Computed values

## TaW in Cmmm, uniaxial strain ε = -2.25% along [001]
PBE results
lattice constant a: 3.268 Å
length of lattice vector b: 4.654 Å
length of lattice vector c: 4.453 Å
density: 17.89 g/cc
mean distance to the closest neighbouring atom: 2.762 Å
minimum distance from Ta to its nearest neighbors: 2.762 Å

## CoZnO2 in P3m1, +1.2% equibiaxial strain in (0001)
PBEsol results
lattice constant a: 3.225 Å
length of lattice vector c: 15.48 Å
density: 5.585 g/cc
mean distance to the closest neighbouring atom: 1.956 Å
minimum distance from Co to its nearest neighbors: 1.932 Å
longest Co bond length in the first coordination shell: 1.973 Å